DFT results

According to DFT-r2SCAN, a Mg-on-Cu substitution (Mg_Cu) in FrCu3S2 (space group P-3m1) (on 1 of 18 sublattice sites) (remark: doubtful: the moment doesn't fit the electron count, so bands are partly filled on this k-mesh) has a cell spin magnetic moment of 0.823 Bohr magnetons and a maximum site-projected spin moment of 0.063 Bohr magnetons.